With r²SCAN, we obtain for ZrAgGa2 (space group P4/mmm) a lattice constant a of 4.209 Å, a lattice constant c of 3.953 Å, a density of 8.027 g/cm³, a mean distance to the nearest neighbour of 2.887 Å, a shortest distance from Ag to its first shell of neighbours of 2.887 Å and a longest distance from Ag to its first shell of neighbours of 2.976 Å.
Calculations on VPd3Cu2 (space group P4/mmm) with PBEsol yield a lattice constant a of 2.730 Å, a lattice constant c of 10.64 Å, a density of 10.41 g/cm³ and a mean distance to the nearest neighbour of 2.613 Å.
Calculations on L21 CrCo2Al with r²SCAN yield a lattice constant a of 5.665 Å, a density of 7.190 g/cm³, a mean distance to the nearest neighbour of 2.453 Å, a shortest distance from Co to its first shell of neighbours of 2.453 Å and a longest distance from Co to its first shell of neighbours of 2.453 Å. Measurements on CrCo2Al (Fm-3m) find a = 5.7 Å (L21).
Calculations on Ti6SnSb2 (space group P-62m) with r²SCAN yield a lattice constant a of 7.202 Å, a lattice constant c of 3.807 Å, a density of 6.307 g/cm³ and a mean distance to the nearest neighbour of 2.749 Å.